Calculated properties

Sr2Cu4Zn3Ga in #115 was studied in r2SCAN meta-GGA, where its resistivity times mean free path along worst axis equals 24.2 ×10⁻¹⁶ Ω m².

Within r2SCAN meta-GGA, HfRuRhGa in F-43m is found to have an electrons per atom (filled shells, Hf 5d) of 2.9, a band centre from the Fermi level (filled shells, Hf 5d) of -3.43 eV, an electrons per atom (filled shells, Ru 4d) of 7.5, a band centre from the Fermi level (filled shells, Ru 4d) of -2.63 eV, an electrons per atom (filled shells, Rh 4d) of 8.3 and a band centre from the Fermi level (filled shells, Rh 4d) of -3.45 eV.

Fe4NiPt3 in C2/m was studied in r2SCAN meta-GGA, where its sizes of spin moments (with spin-orbit coupling, Fe) equals 3.20 μB, its sizes of spin moments (with spin-orbit coupling, Ni) equals 0.83 μB, its sizes of spin moments (with spin-orbit coupling, Pt) equals 0.40 μB and its net spin moment (with spin-orbit coupling) equals 14.21 μB per formula unit.

Within r2SCAN+rVV10, C13H11NO3S in #2 is found to have an electrons per atom (filled shells, N 2p) of 4.1, a band centre from the valence band top (filled shells, N 2p) of -5.33 eV, an electrons per atom (filled shells, S 3p) of 1.6 and a band centre from the valence band top (filled shells, S 3p) of -7.22 eV.